DFT results

PBE run on rhombohedral AsB₂Sb(112̄0) surface (space group R3m, #160), film thickness 5.4 Å finished: mean nearest-neighbour distance = 2.103 angstrom, film thickness (nucleus to nucleus) = 4.191 angstrom, closest atom–atom distance = 2.028 angstrom
HSE06@PBE run on Cd5MgS5Se (space group P31m), (10-10) surface, 6.2 Å film finished: calculated minimum vertical band gap = 3.051 eV
PBE run on cubic aluminum monophosphide(110) surface, film thickness 5.8 Å finished: γ_surf = 0.95 J/m^2
r²SCAN run on PdTe2 (space group Pa-3) (remark: doubtful) finished: calculated electronic gap between occupied and empty levels = 0.128 eV